Computed values

transition-state theory with Eckart tunneling on ωB97M-V//ωB97X-D3(BJ) predicts that the gas-phase silylation Ru(acac)2(CO)2 + SiH2Cl2 → Ru(SiHCl2)(acac)(CO)2 + Hacac (Hacac: acetylacetone (enol), acac: acetylacetonate) (remark: not checked against measurements; part of the path wasn't followed, so the barrier may be higher) has a log10 of the rate constant in cm³ molecule⁻¹ s⁻¹ (100 °C, high-pressure limit) of -27.4, a log10 of the rate constant in cm³ molecule⁻¹ s⁻¹ (200 °C, high-pressure limit) of -24.9, a log10 of the rate constant in cm³ molecule⁻¹ s⁻¹ (300 °C, high-pressure limit) of -23.2 and a log10 of the rate constant in cm³ molecule⁻¹ s⁻¹ (400 °C, high-pressure limit) of -22.0.

transition-state theory with Eckart tunneling on PBE0-D3(BJ)//ωB97X-D3(BJ) gives the gas-phase reaction Rh(OH)₂F₄ + H₂O → Rh(OH)₃F₃ + HF (remark: the same calculation in ωB97M-V missed its lab check on rates) a log10 of the rate constant in cm³ molecule⁻¹ s⁻¹ (100 °C, high-pressure limit) of -21.4, a log10 of the rate constant in cm³ molecule⁻¹ s⁻¹ (200 °C, high-pressure limit) of -19.7, a log10 of the rate constant in cm³ molecule⁻¹ s⁻¹ (300 °C, high-pressure limit) of -18.5 and a log10 of the rate constant in cm³ molecule⁻¹ s⁻¹ (400 °C, high-pressure limit) of -17.6.

transition-state theory with Eckart tunneling on CCSD(T)//ωB97X-D3(BJ) gives the homogeneous gas reaction VOCl₃ + HI → V(OH)Cl₃I (addition route) (remark: not checked against measurements; may be far slower at low pressure; its basis overbinds saddles with such heavy atoms, so the barrier is probably too low) a log10 of the rate constant in cm³ molecule⁻¹ s⁻¹ (100 °C, high-pressure limit) of -29.1, a log10 of the rate constant in cm³ molecule⁻¹ s⁻¹ (200 °C, high-pressure limit) of -25.8, a log10 of the rate constant in cm³ molecule⁻¹ s⁻¹ (300 °C, high-pressure limit) of -23.6 and a log10 of the rate constant in cm³ molecule⁻¹ s⁻¹ (400 °C, high-pressure limit) of -22.0.

transition-state theory with Eckart tunneling on PW6B95-D3(BJ)//ωB97X-D3(BJ) gives the gas-phase reaction HfCpCl3 + Si(OH)(OSiH3)3 → Hf(OH)Cl3 + Si(OSiH3)3(cyclo[CHCHCHCHCH]) (second reactant: a molecular model of a lone silanol; surface modeled: silica) (remark: not checked against measurements; another of the model's groups binds in the highest saddle, which may lie too low) a log10 of the rate constant in cm³ molecule⁻¹ s⁻¹ (100 °C, high-pressure limit) of -34.2, a log10 of the rate constant in cm³ molecule⁻¹ s⁻¹ (200 °C, high-pressure limit) of -31.0, a log10 of the rate constant in cm³ molecule⁻¹ s⁻¹ (300 °C, high-pressure limit) of -28.8 and a log10 of the rate constant in cm³ molecule⁻¹ s⁻¹ (400 °C, high-pressure limit) of -27.2.

transition-state theory with Eckart tunneling on PBE0-D3(BJ)//ωB97X-D3(BJ) gives the gas-phase oxidative addition of CH₃OH to IrCl(CO)₃ to form IrH(CH₃O)Cl(CO)₃ (remark: the same calculation in ωB97M-V missed its lab check on rates; may be far slower at low pressure) a log10 of the rate constant in cm³ molecule⁻¹ s⁻¹ (100 °C, high-pressure limit) of -37.3, a log10 of the rate constant in cm³ molecule⁻¹ s⁻¹ (200 °C, high-pressure limit) of -32.5, a log10 of the rate constant in cm³ molecule⁻¹ s⁻¹ (300 °C, high-pressure limit) of -29.2 and a log10 of the rate constant in cm³ molecule⁻¹ s⁻¹ (400 °C, high-pressure limit) of -26.9.

transition-state theory with Eckart tunneling on PBE0-D3(BJ)//ωB97X-D3(BJ) predicts that the gas-phase ligand exchange Ti(CH3)Cl3 + Al(N(CH3)2)3 → Ti(N(CH3)2)Cl3 + Al(N(CH3)2)2(CH3) (remark: not checked against measurements; overstated, as the saddle lies below the reactants; the pair may be trapped as a complex) has a log10 of the rate constant in cm³ molecule⁻¹ s⁻¹ (100 °C, high-pressure limit) of -15.5, a log10 of the rate constant in cm³ molecule⁻¹ s⁻¹ (200 °C, high-pressure limit) of -15.9, a log10 of the rate constant in cm³ molecule⁻¹ s⁻¹ (300 °C, high-pressure limit) of -16.1 and a log10 of the rate constant in cm³ molecule⁻¹ s⁻¹ (400 °C, high-pressure limit) of -16.2.

transition-state theory with Eckart tunneling on PBE0-D3(BJ)//ωB97X-D3(BJ) gives the gas-phase protolysis Hf(N(CH3)2)3Cp + N2H4 → Hf(N(CH3)2)3(NH2NH) + CpH (remark: the same calculation in ωB97M-V missed its lab check on rates) a log10 of the rate constant in cm³ molecule⁻¹ s⁻¹ (100 °C, high-pressure limit) of -25.0, a log10 of the rate constant in cm³ molecule⁻¹ s⁻¹ (200 °C, high-pressure limit) of -23.0, a log10 of the rate constant in cm³ molecule⁻¹ s⁻¹ (300 °C, high-pressure limit) of -21.6 and a log10 of the rate constant in cm³ molecule⁻¹ s⁻¹ (400 °C, high-pressure limit) of -20.6.

transition-state theory with Eckart tunneling on ωB97M-V//ωB97X-D3(BJ) gives the gas-phase protolysis Rh(EtCp)(cod) + HCl → Rh(cod)Cl + EtCpH (EtCpH: 1-ethylcyclopentadiene, cod: 1,5-cyclooctadiene) (remark: this method missed its lab check on rates) a log10 of the rate constant in cm³ molecule⁻¹ s⁻¹ (100 °C, high-pressure limit) of -24.1, a log10 of the rate constant in cm³ molecule⁻¹ s⁻¹ (200 °C, high-pressure limit) of -21.8, a log10 of the rate constant in cm³ molecule⁻¹ s⁻¹ (300 °C, high-pressure limit) of -20.4 and a log10 of the rate constant in cm³ molecule⁻¹ s⁻¹ (400 °C, high-pressure limit) of -19.3.

transition-state theory with Eckart tunneling on r2SCAN-D4//ωB97X-D3(BJ) predicts that the gas-phase protolysis Ta(CH3O)I4 + CH3OH → Ta(CH3O)2I3 + HI (remark: the same calculation in ωB97M-V missed its lab check on rates) has a log10 of the rate constant in cm³ molecule⁻¹ s⁻¹ (100 °C, high-pressure limit) of -12.8, a log10 of the rate constant in cm³ molecule⁻¹ s⁻¹ (200 °C, high-pressure limit) of -13.3, a log10 of the rate constant in cm³ molecule⁻¹ s⁻¹ (300 °C, high-pressure limit) of -13.5 and a log10 of the rate constant in cm³ molecule⁻¹ s⁻¹ (400 °C, high-pressure limit) of -13.6.

transition-state theory with Eckart tunneling on PBE0-D3(BJ)//ωB97X-D3(BJ) predicts that the gas-phase ligand exchange PtCl2(CO)2 + SiF4 → PtClF(CO)2 + SiClF3 (remark: not checked against measurements) has a log10 of the rate constant in cm³ molecule⁻¹ s⁻¹ (100 °C, high-pressure limit) of -33.9, a log10 of the rate constant in cm³ molecule⁻¹ s⁻¹ (200 °C, high-pressure limit) of -29.8, a log10 of the rate constant in cm³ molecule⁻¹ s⁻¹ (300 °C, high-pressure limit) of -27.2 and a log10 of the rate constant in cm³ molecule⁻¹ s⁻¹ (400 °C, high-pressure limit) of -25.3.